crystal, space group, system, method, result
Co5PdGe3, No. 38, -, SCAN+rVV10, density of electronic states g(E) within roughly 0.2 eV on either side of the Fermi level 0.339 states/eV per atom; spin polarization near the Fermi level -28.16 %; largest local spin magnetic moment μ_spin 1.348 μB
VTa2Si2, No. 127, -, r²SCAN, density of electronic states g(E) within roughly 0.2 eV on either side of the Fermi level 0.634 states/eV per atom
RuFe2ZnC, No. 123, at 15 GPa, GGA-PBEsol, density of electronic states g(E) within roughly 0.2 eV on either side of the Fermi level 0.742 states/eV per atom; spin polarization near the Fermi level -9.21 %; largest local spin magnetic moment μ_spin 1.605 μB; magnetocrystalline anisotropy energy (positive for an easy axis) 0.097 meV per atom; E_MCA/V (easy axis positive) 1.473 MJ/m³; orbital magnetic moment μL of the most magnetic species 0.041 μB
1T-ZrTe2, -, -, r2SCAN+rVV10, density of electronic states g(E) within roughly 0.2 eV on either side of the Fermi level 0.232 states/eV per atom; mean carrier speed at the Fermi energy 3.961 10⁵ m/s
BaCo2Si, Pmmn, -, BLYP, density of electronic states g(E) within roughly 0.2 eV on either side of the Fermi level 1.119 states/eV per atom; spin polarization near the Fermi level -40.49 %; largest local spin magnetic moment μ_spin 1.167 μB
AuIn2SnBi, P3m1, "+3% biaxial strain in the (0001) plane, other dimensions held", BLYP, density of electronic states g(E) within roughly 0.2 eV on either side of the Fermi level 0.453 states/eV per atom; strain energy Es 6.595 meV per atom; mean in-plane stress (negative in compression) 1.075 GPa
TiNb3Ga4, No. 25, "(001) plane strained biaxially by +3%, remaining dimensions unchanged", GGA-PBEsol, density of electronic states g(E) within roughly 0.2 eV on either side of the Fermi level 0.464 states/eV per atom; strain energy Es 31.33 meV per atom; mean in-plane stress (negative in compression) 9.615 GPa
double perovskite Sr2NiReO6, -, -, r²SCAN, density of electronic states g(E) within roughly 0.2 eV on either side of the Fermi level 0.376 states/eV per atom; spin polarization near the Fermi level 97.89 %
Co3Rh2PtNi2, Cm, -, HSEsol, density of electronic states g(E) within roughly 0.2 eV on either side of the Fermi level 0.396 states/eV per atom; spin polarization near the Fermi level -41.58 %; largest local spin magnetic moment μ_spin 2.277 μB
Ti2VSi3, No. 38, "(010) plane strained biaxially by +1%, remaining dimensions unchanged", AM05, density of electronic states g(E) within roughly 0.2 eV on either side of the Fermi level 0.655 states/eV per atom; strain energy Es 2.849 meV per atom; mean in-plane stress (negative in compression) 3.391 GPa
ε-Ti2N, -, -, r²SCAN, density of electronic states g(E) within roughly 0.2 eV on either side of the Fermi level 0.453 states/eV per atom
TiTe3, No. 123, -, r²SCAN, density of electronic states g(E) within roughly 0.2 eV on either side of the Fermi level 0.488 states/eV per atom; spin polarization near the Fermi level 47.05 %; largest local spin magnetic moment μ_spin 1.644 μB
LiVPt2, No. 123, -, TM, density of electronic states g(E) within roughly 0.2 eV on either side of the Fermi level 0.675 states/eV per atom; mean carrier speed at the Fermi energy 4.683 10⁵ m/s
Au2CuBi, No. 225, -, r²SCAN, density of electronic states g(E) within roughly 0.2 eV on either side of the Fermi level 0.482 states/eV per atom; mean carrier speed at the Fermi energy 8.511 10⁵ m/s
La4PTe3, No. 65, -, HSE, density of electronic states g(E) within roughly 0.2 eV on either side of the Fermi level 0.420 states/eV per atom
MoPtPdCu, F-43m, on the lattice of CoPtPdCu, AM05, density of electronic states g(E) within roughly 0.2 eV on either side of the Fermi level 1.010 states/eV per atom; mean carrier speed at the Fermi energy 2.506 10⁵ m/s
CdFeIr2, No. 225, -, DFT-LDA, density of electronic states g(E) within roughly 0.2 eV on either side of the Fermi level 0.536 states/eV per atom; mean carrier speed at the Fermi energy 4.102 10⁵ m/s; spin polarization near the Fermi level 60.21 %; largest local spin magnetic moment μ_spin 3.071 μB
DyCuNiGe2, I-4m2, -4.5% uniaxial strain along [100], rMS-RPBEl, density of electronic states g(E) within roughly 0.2 eV on either side of the Fermi level 1.173 states/eV per atom; spin polarization near the Fermi level -60.55 %; largest local spin magnetic moment μ_spin 4.589 μB
body-centered cubic Ag, -, -, r²SCAN, density of electronic states g(E) within roughly 0.2 eV on either side of the Fermi level 0.271 states/eV per atom; mean carrier speed at the Fermi energy 14.44 10⁵ m/s
Lu3NiGa2In3, P-62m, -, HSE, density of electronic states g(E) within roughly 0.2 eV on either side of the Fermi level 0.198 states/eV per atom
MoAlO2, No. 166, at 16 GPa, r²SCAN, density of electronic states g(E) within roughly 0.2 eV on either side of the Fermi level 0.230 states/eV per atom; mean carrier speed at the Fermi energy 7.088 10⁵ m/s
VWCN, No. 156, "uniaxial strain ∥ [1-100]: +1.6%, transverse dimensions constant", r²SCAN, density of electronic states g(E) within roughly 0.2 eV on either side of the Fermi level 0.548 states/eV per atom; strain energy Es 4.201 meV per atom; uniaxial stress (tension positive) 8.356 GPa
Mg3Zr4Al, P4/mmm, -, r²SCAN, density of electronic states g(E) within roughly 0.2 eV on either side of the Fermi level 0.657 states/eV per atom; polycrystalline shear modulus in the Voigt-Reuss-Hill approximation 29.79 GPa; Young's modulus (Voigt–Reuss–Hill average) 79.65 GPa; C11 90.67 GPa; C12 76.82 GPa; C13 75.78 GPa
PtPdGeSi, No. 6, +2% strain applied along the [001] axis, rSCAN, density of electronic states g(E) within roughly 0.2 eV on either side of the Fermi level 0.262 states/eV per atom